Al on Si's site next to interstitial O in diamond cubic Si (Fd-3m) (charge -1, C1 but nearly Cs symmetry, local vibrational mode: the highest of 2, an asymmetric Si-O-Al stretch) was studied in RPBE at r2SCAN's lattice, where its harmonic vibrational frequency (64-site supercell, single k-point) equals 1032 cm^-1.